Computed values

CCSD(T)//ωB97X-D3(BJ) run on CoO⁻ formation by electron attachment to gas-phase CoO₂ with loss of a neutral oxygen atom (remark: not checked against measurements; a ground state's spin is unsure) finished: thermochemical threshold at 0 K = 1.72 eV
ωB97M-V//ωB97X-D3(BJ) run on electron-impact ion-pair formation from gas-phase Pd(PF₃)₂ yielding Pd(PF₃)⁺ and PF₃⁻ (remark: not checked against measurements) finished: thermochemical threshold at 0 K = 9.93 eV
B2GP-PLYP-D3(BJ)//ωB97X-D3(BJ) run on the gas-phase dissociative ionization e⁻ + Fe(iPr-amd) → Fe⁺ + iPr-amd + 2 e⁻, iPr-amd: N,N'-diisopropylacetamidinato (remark: not checked against measurements; a ground state's spin is unsure) finished: thermochemical threshold at 0 K = 10.70 eV
r2SCAN-D4//ωB97X-D3(BJ) run on gas-phase ion-pair formation e⁻ + Ga(OMe)2 → Ga(OMe)⁺ + OCH3⁻ + e⁻ (remark: not checked against measurements) finished: thermochemical threshold at 0 K = 9.12 eV
B2GP-PLYP-D3(BJ)//ωB97X-D3(BJ) run on gas-phase dissociative electron attachment e⁻ + EtCOOH → CH2C(O)OH + CH3⁻, parent molecule: propionic acid (remark: not checked against measurements) finished: thermochemical threshold at 0 K = 3.64 eV
PBE0-D3(BJ)//ωB97X-D3(BJ) run on the gas-phase dissociative ionization e⁻ + Mo(CO)4(PMe3) → Mo(CO)3(PMe3) + CO⁺ + 2 e⁻ (remark: not checked against measurements) finished: thermochemical threshold at 0 K = 15.75 eV
B2GP-PLYP-D3(BJ)//ωB97X-D3(BJ) run on the gas-phase ion-pair formation e⁻ + InF3(py) → InF3⁻ + pyridine⁺ + e⁻, py: pyridine (remark: not checked against measurements) finished: thermochemical threshold at 0 K = 8.31 eV
ωB97M-V//ωB97X-D3(BJ) run on AlCl(OCH₂CF₃)⁻ formation by electron attachment to gas-phase AlCl₂(OCH₂CF₃) with loss of a neutral chlorine atom (remark: not checked against measurements) finished: thermochemical threshold at 0 K = 2.76 eV